Simulation summary

Formula	Case	Method	Remark	Result
one oxygen atom introduced into the amorphous Ti₃₅Si₂₂N₄₃ structure	not ZPE-corrected, mean across cells	RPBE on rescaled r2SCAN geometries	not checked against measurements; a site's energy may be too low, if the glass itself settled; a most stable site has a host atom moved to another place, and a lower one may have been missed; a learned potential made the glass	solution energy at the most stable site (per atom, from triplet O2 gas) -3.51 eV
one fluorine atom introduced into the amorphous MoN structure	not ZPE-corrected, mean across cells	PBEsol on rescaled r2SCAN geometries	not checked against measurements; a most stable site has a host atom moved to another place, and a lower one may have been missed; a learned potential made the glass	solution energy at the most stable site (per atom, from F2 gas) -3.10 eV
one nitrogen atom introduced into the amorphous Ta₂N structure	in one cell, at the most stable site, with nearby atoms Ta 2.14, Ta 2.14, Ta 2.15, Ta 2.19, Ta 2.20, Ta 2.48 Å away, without zero-point energy	RPBE on rescaled r2SCAN geometries	not checked against measurements; a learned potential made the glass	solution energy at the most stable site (per atom, from N2 gas) -1.64 eV
one oxygen atom introduced into the amorphous Al₆₀Ti₄₀ structure	not ZPE-corrected, mean across cells	r²SCAN	not checked against measurements; a learned potential made the glass	solution energy at the most stable site (per atom, from triplet O2 gas) -4.90 eV
one hydrogen atom introduced into the amorphous MoN structure	not ZPE-corrected, mean across cells	RPBE on rescaled r2SCAN geometries	not checked against measurements; a learned potential made the glass	solution energy at the most stable site (per atom, from H2 gas) -0.14 eV
an extra H atom in amorphous Ni50Zr50	in one cell, at the most stable site, with nearby atoms Zr 2.03, Zr 2.05, Zr 2.11, Zr 2.12 Å away, without zero-point energy	r²SCAN	this method missed its lab check on diffusion barriers; the glass itself settled at a site, which makes this unsure; a learned potential made the glass	solution energy at the most stable site (per atom, from H2 gas) -0.92 eV
one hydrogen atom introduced into the amorphous Ta₃₆Si₁₄N₅₀ structure	in one cell, at the most stable site, with nearby atoms Ta 1.85, Ta 1.86, N 2.39 Å away, without zero-point energy	PBEsol on rescaled r2SCAN geometries	not checked against measurements; a learned potential made the glass	solution energy at the most stable site (per atom, from H2 gas) -0.80 eV
an extra Cl atom in amorphous Ru50Ta50	in one cell, at the most stable site, with nearby atoms Ru 2.37, Ru 2.48, Ta 2.48, Ru 2.51, Ta 2.62, Ta 2.70 Å away, without zero-point energy	PBEsol on rescaled r2SCAN geometries	not checked against measurements; a site's energy may be too low, if the glass itself settled; a learned potential made the glass	solution energy at the most stable site (per atom, from Cl2 gas) 0.51 eV